Calculated properties

Task: estimate the PBEsol on HSE06 geometries result for Nb on Zr's site next to interstitial F in monoclinic ZrO2 [P21/c] (charge -1, spin 1/2, about C1 symmetry, nucleus: Zr with 7 O at 2.04 to 2.30 Å, 3.8 Å from the atom with the most spin) (remark: hardly checked against measurements for such a metal; the isotropic part is numerically unsure by about 3 MHz; the isotropic part lacks core polarization).
Answer: a_iso(⁹¹Zr) -7.72 MHz

Q: What does HSE06 give for the Ta-N pair (Ta_{Hf}–N_{O}) in HfZrO₄ [Pc, monoclinic] (polar orthorhombic phase, Hf and Zr in alternate (001) planes, charge +1, spin 1/2, on the O site with 2 Hf and 1 Zr at a mean 2.11 Å, about C1 symmetry, nucleus: Zr with 6 O at 2.03 to 2.26 Å and 1 N at 2.28 Å, 2.28 Å from the atom with the most spin) (remark: hardly checked against measurements for such a metal; this charge is never the stable one; the isotropic part is numerically unsure by about 3 MHz; the isotropic part lacks core polarization)?
A: The a_iso(⁹¹Zr) is 9.11 MHz.